Formula, Space group, Case, Method, Remark, Result
low-density non-crystalline InGaZnO₄ (mass density 4.75 g/cm³), -, "Zn atom (bonded to 5 O at 1.95 to 2.13 Å), quenched structure 1, no defects", DFT-r2SCAN, such values missed their lab check; a learned potential made the glass, ⁶⁷Zn quadrupolar coupling constant C_Q 18.7 MHz; electric-field-gradient (EFG) asymmetry η 0.70
amorphous Al₂O₃ with 7.2 OH per 100 Å² of surface, -, "reaction RuCpEt(CO)2 → Ru(C5H5)Et(CO)* + CO (RuCpEt(CO)2 = dicarbonyl(cyclopentadienyl)(ethyl)ruthenium), lateral cell area: 1.11 nm²", ωB97M-V//r2SCAN+rVV10, r2SCAN+rVV10 missed its lab check on barriers; includes a surface proton's move; one patch of a glass that a learned potential made; the slab has a lower form, activation barrier from the adsorbed state 2.02 eV
Ge(100)-(2×1):Cl with one Cl on each dimer atom, -, "etch step H(g) → H (on its neighbour Ge), with the surface's Ge-Ge parted (the first reaction of H• near the Ge-Ge back bond of (*Ge)2(*GeCl)GeCl), lateral cell area of 1.28 nm²", transition-state theory on RPBE//r2SCAN+rVV10, r2SCAN+rVV10 missed its lab check on barriers; a lower path may exist; another bond may react more easily; semilocal DFT tends to lower or remove radicals' barriers; the saddle may be that of another motion, "log10 of the rate in s⁻¹ at which a free site reacts over the barrier with the gas at 1 Torr, 25 °C 2.7; log10 of the rate in s⁻¹ at which a free site reacts over the barrier with the gas at 1 Torr, 250 °C 3.9; log10 of the rate in s⁻¹ at which a free site reacts over the barrier with the gas at 1 Torr, 600 °C 4.5"
Pca2₁ HfO₂, -, "+3% biaxially strained (011) film, homogeneous polarization reversal, O ions traversing the metal planes, Pbcm path", HSE06 on r2SCAN+rVV10 geometries, not checked against measurements, "energy barrier to polarisation reversal, ΔEb 199.3 meV per formula unit"
α-Ga₂O₃, "R-3c, rhombohedral", B substitutional on Ga (B_{Ga}), DFT-HSE06, this charge state isn't settled, "d_min(B–O), q = +4 1.39 Å; B off-site displacement, q = +4 0.97 Å; d_min(B–O), q = +3 1.42 Å; B off-site displacement, q = +3 0.87 Å; d_min(B–O), q = 0 1.41 Å; B off-site displacement, q = 0 0.81 Å"
transformation of H₂O plus Si(OH)₃(OHfF₃) into Si(OH)₄ plus HfF₃(OH) under aqueous conditions, -, "undissociated species, c = 1 mol/L, pure H2O as implicit solvent only", LC-ωPBE-D3(BJ)/SMD//B3LYP-D4, checked against only a few measurements, Gibbs free energy change for the reaction at 25 °C 6.4 kJ mol⁻¹
amorphous indium gallium zinc oxide with an atomic ratio of In:Ga:Zn = 2:2:1, -, "O atom (neighbours Ga at 1.81 Å (which has 4 O), In at 2.01 Å (5 O), Zn at 2.07 Å (4 O)), quenched structure 4, no defects", DFT-r2SCAN, not checked against measurements; a learned potential made the glass, initial-state ΔBE(O 1s) vs. the O mean in the defect-free film -0.17 eV
gaseous TaH2F2, -, name: difluorodihydridotantalum, PBE0-D3(BJ)//ωB97X-D3(BJ), not checked against measurements; a ground state's spin is unsure, electron affinity (adiabatic) 0.60 eV; E(neutral) − E(anion) at the anion's equilibrium geometry 1.22 eV
α-quartz SiO₂, "P3₂21, trigonal", "Be substitutional on Si (Be_{Si}), charge -1, spin 1/2, about C1 symmetry, nucleus: Si with 4 O at 1.61 to 1.62 Å, 1.61 Å from the atom with the most spin", DD-PBE0 on HSE06 geometries, -, spin density integrated over the atom's Voronoi cell 0.000 electrons
Si, -, "B-vacancy complex (V_{Si}–B_{Si}), spin state with total moment 0 μB for defect charge +1 and 1 μB for defect charge 0", DFT-r2SCAN, such energies were too low in their lab check, vertical emission energy for radiative capture of an electron by the defect in charge state +1 0.55 eV; Franck-Condon photoionization energy for hole release from charge +1 0.22 eV
gaseous HfF4(OMe2)⁺, -, "doublet, in loosely held pieces, cation of: (dimethyl ether)tetrafluorohafnium", ωB97X-D3(BJ), -, shortest Hf–F interatomic distance 1.888 Å; Hf–O separation 4.334 Å
"isolated Pb atom on substrate-free 1H-WSe₂ single layer with a through-thickness Se divacancy, one Se atom missing from each face at the same lateral site", -, -, rev-vdW-DF2 on r2SCAN+rVV10 geometries, not checked against measurements, cross-layer diffusion barrier starting at the landing site 3.62 eV